- Cd<sub>2</sub>ZnMg<sub>3</sub>S<sub>3</sub>Se<sub>3</sub> (space group Cm): hybrid DFT (HSE06) mean Zn–neighbor distance (4 nearest neighbors) 2.447 Å, mean Cd–neighbor distance (4 nearest neighbors) 2.594 Å
- Hg<sub>3</sub>ZnBa<sub>8</sub>As<sub>2</sub>P<sub>6</sub> (space group P1): DFT (PBEsol) mean Zn–neighbor distance (4 nearest neighbors) 2.634 Å
- Cd<sub>7</sub>ZnHg<sub>2</sub>S<sub>4</sub>Se<sub>6</sub> (space group Cm): DFT (r2SCAN) mean Zn–neighbor distance (4 nearest neighbors) 2.462 Å, mean Cd–neighbor distance (4 nearest neighbors) 2.616 Å
- In<sub>4</sub>ZnMgSi<sub>2</sub>N<sub>8</sub> (space group Amm2): DFT (r2SCAN) mean Zn–neighbor distance (4 nearest neighbors) 2.115 Å
- Cd<sub>7</sub>ZnS<sub>8</sub> (space group Cm): DFT (PBEsol) mean Zn–neighbor distance (4 nearest neighbors) 2.373 Å, mean Cd–neighbor distance (4 nearest neighbors) 2.520 Å
- Cd<sub>3</sub>ZnMg<sub>4</sub>Te<sub>8</sub> (space group C2): hybrid DFT (HSE06) mean Zn–neighbor distance (4 nearest neighbors) 2.692 Å, mean Cd–neighbor distance (4 nearest neighbors) 2.836 Å
- Mg2ZnSn5O8 (space group Pmm2): r2SCAN+rVV10 mean Zn–neighbor distance (4 nearest neighbors) 1.980 Å
- Mg2Hg2Zn3CdS8 (space group Pm): hybrid DFT (HSE06) mean Zn–neighbor distance (4 nearest neighbors) 2.392 Å, mean Cd–neighbor distance (4 nearest neighbors) 2.535 Å
- ZnMgLi<sub>2</sub>Na<sub>2</sub>Te<sub>4</sub> (space group Cm): hybrid DFT (HSE06) mean Zn–neighbor distance (4 nearest neighbors) 2.733 Å, mean Mg–neighbor distance (4 nearest neighbors) 2.814 Å
- HgZnSe<sub>2</sub> (space group Cm): DFT (PBEsol) mean Zn–neighbor distance (4 nearest neighbors) 2.456 Å
- Hg<sub>2</sub>ZnSe<sub>2</sub>Te (space group P1): DFT (r2SCAN) mean Zn–neighbor distance (4 nearest neighbors) 2.531 Å
- ZnCuP<sub>2</sub>O<sub>7</sub> (space group C2/c): hybrid DFT (HSE06) mean Zn–neighbor distance (4 nearest neighbors) 2.019 Å